Y-123 (YBa₂Cu₃O₇) was studied in DFT-LDA (remark: doubtful), where its N(E) within ~0.4 eV of E_F equals 0.389 states/eV per atom.
chalcopyrite lithium gallium telluride (I4̄2d) was studied in DFT-LDA, where its theoretical electronic band gap equals 1.61 eV. When it is measured, the band gap is 2.31 eV (chalcopyrite).
Within GGA-PBEsol, a (0001) thin film of ordered In₀.₂₅Al₀.₇₅ (ca. 8 Å thick, outermost indium exchanged for cadmium) (remark: doubtful) is found to have a workfunction of 3.97 eV.
Within PBE+D4, monoclinic AlCu (P2₁/m) is found to have a theoretical electronic band gap of 0.00 eV. In the lab, AlCu (C2/m) shows a band gap of 0 eV (metallic, no gap).